Task: estimate the r²SCAN+rVV10 result for triclinic C15H10ClFO2S (P-1).
Answer: mean electron effective mass 10.00 electron masses

Q: What does r²SCAN+U shifted to the HSE06 gap give for K2FeCr2O8·2H2O (P-1)?
A: The refractive index at long wavelengths is 1.99, the electronic permittivity is 3.96, the refractive index at 589 nm is 1.87, the birefringence at long wavelengths is 0.225, the birefringence at 589 nm is 0.513 and the onset of direct absorption at 1 per μm is 1.87 eV.

Q: What does DFT-r2SCAN give for cubic BaPd3Rh4O12 (Im-3)?
A: The colour CIELAB (L*) is 65, the colour CIELAB (a*) is -4, the colour CIELAB (b*) is -7 and the colour CIELAB (C*) is 8.

Q: What does DFT-r2SCAN give for tetragonal PdCd (P4/mmm)?
A: The resistivity times mean free path along worst axis is 14.6 ×10⁻¹⁶ Ω m².

Task: estimate the DFT-r2SCAN result for tetragonal ordered FeRh2In0.5Al0.5 (P4/mmm).
Answer: mean Bader basin volume (Fe) 10.6 Å³, mean Bader basin volume (Rh) 18.1 Å³, mean Bader basin volume (In) 14.2 Å³ and mean Bader basin volume (Al) 5.5 Å³

Q: What does r²SCAN+U give for rhombohedral NaIn2UBr6 (R3)?
A: The sizes of spin moments (with spin-orbit coupling, U) is 2.67 μB and the net spin moment (with spin-orbit coupling) is 2.90 μB per formula unit.

Task: estimate the DFT-r2SCAN result for orthorhombic Pb4Hf2Sb2O13 (Imm2).
Answer: electron density of states mass 0.36 m_e, effective density of conduction states at 300 K 5.5e+18 per cm³, distance to the next conduction band 1.79 eV, hole mass 1.4 m_e, hole density of states mass 1.6 m_e and effective density of valence states at 300 K 4.9e+19 per cm³

Q: What does r²SCAN+rVV10 give for monoclinic In3SnS6 (P21/m)?
A: The plasma frequency is 1.80 eV, the rms Fermi velocity is 5.51 ×10⁵ m/s, the resistivity times mean free path is 84.6 ×10⁻¹⁶ Ω m², the lowest plasma frequency is 0.82 eV, the highest plasma frequency is 2.82 eV and the resistivity times mean free path along best axis is 34.6 ×10⁻¹⁶ Ω m².

Q: What does r²SCAN+SOC give for rhombohedral YFe12B6 (R-3m)?
A: The magnetic anisotropy constant is -0.92 MJ/m³, the magnetic anisotropy energy is -0.095 meV per magnetic atom and the spin magnetisation is 1.52 T.

Task: estimate the DFT-r2SCAN result for orthorhombic Mn4Pd5In (Pmmm).
Answer: electrons per atom (filled shells, In 5p) 2.3 and band centre from the Fermi level (filled shells, In 5p) -3.93 eV

Q: What does DFT-r2SCAN give for monoclinic La2NiSiN (P21/m)?
A: The absorption of a small sphere in water (400 to 700 nm) is 17 μm²/μm³ and the absorption of a small sphere in water (700 to 1350 nm) is 8.5 μm²/μm³.

Task: estimate the r²SCAN+rVV10 result for monoclinic UHf2Se6 (C2/m).
Answer: formation energy -1.49 eV per atom